Simulation summary

## SrPtGe3 (I4mm)
PBEsol results
volume: 20.3 Å3/atom

## MnSn2SbO8 (Cmmm), neutral vacant O site (next to 1 Mn, 1 Sb and 1 Sn), supercell size: 24 atoms
PBEsol+DMFT results
largest persistent d-electron local moment in the paramagnet: 3.905 μ_B
largest instantaneous d-electron local moment: 3.980 μ_B

## AgNCO (R-3), Cr-on-Ag substitution, 1 of 6 replaced
HSE06 results
c-axis lattice parameter: 5.696 Å
mean dopant–neighbour distance over the 2 closest atoms: 2.143 Å
relative change in volume per atom: -1.578 %

## Hf3Rh4In (R-3m), neutral vacant Hf site (8-fold site), supercell size: 32 atoms
r2SCAN results
average nearest-neighbor outward relaxation at the defect site: 0.085 Å
largest atomic shift in the host crystal: 0.139 Å

## Sr2IrPt3Ge4 (C222), La-on-Sr substitution, 1 of 6 replaced
r2SCAN results
ΔE_sub: -0.92 eV

## (110)-oriented Ir3PtGa4 surface (P4/mmm), 6.2 Å thick layer
HSE06 results
calculated E_g: 0.00 eV

## NbCuAl2 (P4/mmm), neutral vacant Cu site, 32-atom cell, μ_i = μ_i(pure element)
r²SCAN+SOC results
remark: doubtful: it includes the strain energy of another functional's geometry
ΔE_f: 1.75 eV

## ZrNb2Si2C5 (P3m1), Al-on-Si substitution (site 2 of 2), 1 of 8 replaced
HSE06 results
ΔE_sub: -0.04 eV

## CaY5Ru4 (P4/mmm)
optB88-vdW results
DOS near E_F (about ±0.2 eV): 0.624 states/eV per atom

## (010)-oriented ErNiC2 surface (Amm2), 4.5 Å thick layer
PBEsol results
remark: doubtful
DOS near E_F (about ±0.2 eV): 2.117 states/eV per atom

## Fe3Al2Ge (P63/mmc)
SevenNet-0 (machine-learned potential) results
volume: 13.0 Å3/atom

## SrAg2SbAs (P4/nmm), (100) surface, 4.6 Å film
MS1 results
work function φ: 4.16 eV

## Ta2Ir2Au (P4/mbm), Ti-on-Ta substitution, 25% Ti doping
optB86b-vdW results
DOS near E_F (about ±0.4 eV): 0.610 states/eV per atom

## Zr6Co6Li2Ni (Immm)
SOGGA results
DOS near E_F (about ±0.4 eV): 0.906 states/eV per atom

## tetrataenite (FeNi), (110) surface plane, 8.7 Å thick layer
LDA results
work function φ: 4.54 eV

## Hf2NbC3 (P-3m1), Ti-on-Hf substitution, 1 of 8 replaced
PBEsol results
DOS near E_F (about ±0.4 eV): 0.256 states/eV per atom

## Mo2SeS3 (Pm), two-dimensional structure, 2 ML
mTASK results
remark: doubtful
IP: 5.86 eV

## Zr5AlSn3 (P6_3/mcm), B-on-Al substitution, 1 of 4 replaced
HSE06 results
ΔE_sub: -0.37 eV

## (001)-oriented Sr4IrPd surface (C2/c), 12.8 Å thick layer
PBEsol results
work function φ: 2.51 eV

## Ga5AlAs2Sb4 (Cm), neutral vacant Ga site (site 5 of 5), 36-atom cell, μ_i = μ_i(pure element)
HSE06 results
remark: doubtful: it includes the strain energy of another functional's geometry
ΔE_f: 2.73 eV

## ZrS2I2 (P-1), two-dimensional structure, 3 ML
MS0 results
calculated minimum vertical band gap: 1.712 eV

## TaNbMoAl9 (Fmm2), Sn substituting for Al (next to 8 Al, 2 Mo and 2 Nb), 1 in 27
r2SCAN results
a-axis lattice constant: 5.429 Å
lattice constant b: 8.483 Å
c-axis lattice parameter: 16.28 Å
mean dopant–neighbour distance over the 12 closest atoms: 2.867 Å
relative change in volume per atom: 1.312 %

## (11-20)-oriented IrSb surface (P6_3/mmc), 6.0 Å thick layer
PBEsol results
work function φ: 4.87 eV

## CaIrO3 (Cmcm), Se-on-O substitution (4-fold site), 1 of 18 replaced
mBEEF results
DOS near E_F (about ±0.4 eV): 0.506 states/eV per atom